Simulation summary

- Mo$_x$W$_{1-x}$Se$_2$ (x = 0.75)/MoTe$_2$ vdW heterojunction: r2SCAN+rVV10 with HSE06 band edges (remark: this method failed a lab check: barrier for holes) hole barrier from the lower sheet into the upper 0.437 eV
- hexagonal AlN(10$\bar{1}$0) on orthorhombic Si$_2$N$_2$O(010), lattice match 4: r2SCAN+rVV10 work of separation 4.55 J/m², shortest distance across 1.75 Å, interface dipole -0.983 eV
- film of cubic CaF$_2$(111) on rhombohedral Al$_4$C$_3$(0001): r2SCAN+rVV10 with HSE06 band edges valence offset (film less substrate) -6.12 eV, conduction offset (film less substrate) 1.23 eV
- Si/Ge$_{1-x}$Sn$_x$ (x = 0.0625) heterojunction on Si$_{0.8375}$Ge$_{0.1625}$(001): HSE06 + spin-orbit coupling electron barrier from the first layer into the second 0.452 eV, hole barrier from the first layer into the second -1.12 eV, theoretical first layer's gap 1.02 eV, theoretical second layer's gap 0.359 eV
- cubic Li$_2$Te(110) on tetragonal HgCdTe$_2$(100) [zincblende (110)]: r2SCAN+rVV10 work of separation 0.724 J/m², shortest distance across 2.78 Å, interface dipole -0.416 eV
- orthorhombic B3 Lu1 (Pmma): DFT-r2SCAN mass that the first step takes up as Mg 23.4 %
- trigonal HfS$_2$(0001) on cubic BN(110): r2SCAN+rVV10 work of separation 0.298 J/m², shortest distance across 3.23 Å, interface dipole 0.0941 eV
- Ni$_2$Si in contact with CdS(10$\bar{1}$0): DFT-r2SCAN interface energy 1.73 J/m²
- Fm-3m Au(110) on Pm-3m CsPbBr3(110), fit 2: r2SCAN+rVV10 (remark: this method failed a lab check: work of separation) work of separation 0.576 J/m²
- tetragonal Al2 Hg1 Mg4 Te8 (I$\bar{4}$m2): HSEsol volume 32.3 Å³/atom
- Hf3P (I-4), (100) surface: DFT-r2SCAN surface energy 2.11 J/m2
- hexagonal Os(0001) on cubic ZrN(100): r2SCAN+rVV10 work of separation 3.12 J/m², shortest distance across 2.81 Å, contact potential 3.36 eV
- SnSe$_2$/WSeS vdW heterojunction: HSE06 with r2SCAN's spin-orbit shift theoretical lower sheet's gap 1.90 eV, theoretical upper sheet's gap 1.45 eV
- MoSi$_2$(110) contact to single-layer Bi$_2$Te$_3$: r2SCAN+rVV10 with HSE06 band edges (remark: this method failed a lab check: a barrier's change between two contacts, against spectra) hole barrier 1.35 eV
- film of cubic RbF(100) on tetragonal ZnIn$_2$Se$_4$(100): r2SCAN+rVV10 with HSE06 band edges valence offset (film less substrate) -0.919 eV, conduction offset (film less substrate) 5.01 eV
- Cmcm CaSO4(010) on Cmcm InI(010): r2SCAN+rVV10 with HSE06 band edges valence offset (film less substrate) -3.99 eV, conduction offset (film less substrate) 2.81 eV
- P63mc PbI2(0001) on Pnma SnSe(100): r2SCAN+rVV10 work of separation 0.235 J/m², shortest distance across 3.82 Å, interface dipole -0.0272 eV
- Pm-3m HoRh(110) on Fm-3m CdF2(110), fit 2: r2SCAN+rVV10 shortest distance across 2.17 Å, interface dipole 0.0877 eV
- In2Se3-oct/PtSe$_2$ vdW heterojunction: r2SCAN+rVV10 binding energy 14.0 meV/Å², spacing 3.44 Å, interface dipole 0.0973 eV
- R-3c Al2O3(0001) on F-43m InP(111)B: r2SCAN+rVV10 with HSE06 band edges valence offset (film less substrate) -2.47 eV, conduction offset (film less substrate) 4.35 eV
- tetragonal TaTe$_4$(100) on cubic MgO(100): r2SCAN+rVV10 shortest distance across 3.13 Å, interface dipole 0.0584 eV
- Fd-3m Ge(111) on P21/m V2O5(001): r2SCAN+rVV10 with HSE06 band edges valence offset (film less substrate) 2.57 eV, conduction offset (film less substrate) 0.403 eV
- film of hexagonal Si$_3$N$_4$(0001) on rhombohedral GeSb$_2$Te$_4$(0001), lattice match 2: r2SCAN+rVV10 with HSE06 band edges valence offset (film less substrate) -0.284 eV, conduction offset (film less substrate) 5.28 eV
- film of cubic Xe(111) on monoclinic NiPS$_3$(001): r2SCAN+rVV10 with HSE06 band edges valence offset (film less substrate) -1.21 eV, conduction offset (film less substrate) 2.76 eV
- cubic AlSb(110) on cubic ZnS(110): r2SCAN+rVV10 work of separation 0.460 J/m², shortest distance across 2.32 Å, interface dipole -0.234 eV
- monoclinic Cu1 La3 O6 (P2/m), partner: Au(111): a learned potential, on a structure that it relaxed and DFT didn't work of adhesion to Au(111) by a learned potential, on a structure that it relaxed and DFT didn't 1.04 J/m²
- Be on SiGe(001): DFT-r2SCAN interface energy 1.61 J/m²
- film of cubic RbF(100) on cubic Pr$_2$O$_3$(100): r2SCAN+rVV10 with HSE06 band edges (remark: 4f levels left out) valence offset (film less substrate) -3.24 eV, conduction offset (film less substrate) -0.542 eV
- rhombohedral CaCN$_2$(01$\bar{1}$2) on rhombohedral InGaZnO$_4$(11$\bar{2}$0): r2SCAN+rVV10 work of separation 0.987 J/m², shortest distance across 2.19 Å, interface dipole -0.521 eV
- film of tetragonal SnO$_2$(101) on orthorhombic ScAlN$_2$(100) [wurtzite (11-20)], lattice match 3: r2SCAN+rVV10 with HSE06 band edges valence offset (film less substrate) -0.822 eV, conduction offset (film less substrate) -2.18 eV
- monoclinic TaS$_3$(10$\bar{1}$) on tetragonal SnO$_2$(100): r2SCAN+rVV10 (remark: this method failed a lab check: work of separation) work of separation 0.435 J/m²
- tetragonal Be2 Hf1 Ni4 Si2 (P4/mmm), (112) face, spin-paired calculation: DFT-r2SCAN surface energy 2.14 J/m2